Calculated properties

When hexagonal ReWSe4 (P-6m2, #187) is calculated with PBE+D3(BJ), the formation energy from the elements is -0.32 eV/atom.
When orthorhombic ordered SnS0.5Se0.5 (Amm2, #38) is calculated with SevenNet-l3i5 (machine-learned potential) (remark: doubtful: it includes the strain energy of another functional's geometry), the formation energy from the elements is -0.41 eV/atom.
When orthorhombic NiRu2Si6 (Immm, #71) is calculated with SevenNet-l3i5 (machine-learned potential), the formation energy from the elements is -0.42 eV/atom.
When trigonal ScGaBN3 (P3m1, #156) is calculated with MACE-MPA-0 (machine-learned potential), the formation energy from the elements is -0.67 eV/atom.
We ran DFT-PBE on tetragonal InCu (P4/mmm, #123) (started as Cmmm) and found that its formation energy from the elements is 0.15 eV/atom.
We ran DFT-PBEsol on trigonal Sn3NbS7Se (P3m1, #156) (remark: doubtful: it includes the strain energy of another functional's geometry) and found that its formation energy from the elements is -0.51 eV/atom.
We ran DFT-r2SCAN on trigonal TiSiC2 (P3m1, #156) and found that its formation energy from the elements is -0.28 eV/atom.
When WMo3O8 (Cmmm) is calculated with RPBE, the formation energy from the elements is -1.78 eV/atom.